First-principles data

Within rev-vdW-DF2, CHCCH adsorbed on Ru(10-11) is found to have a shortest bond from adsorbate C to surface Ru of 2.09 Å, a C-H bond length within the adsorbate of 1.10 Å and a longest C-C bond length within the adsorbate of 1.41 Å.